Computed values

[r2SCAN on HSE06 geometries] bixbyite In2O3 (space group Ia-3), Mg on In's site, charge 0, spin 1/2, on the In site with 6 O at a mean 2.19 Å, about C2 symmetry (remark: a lower, rearranged state exists): total net spin on indium atoms = -0.02 electrons, total net spin on magnesium atoms = -0.01 electrons, total net spin on oxygen atoms = 1.03 electrons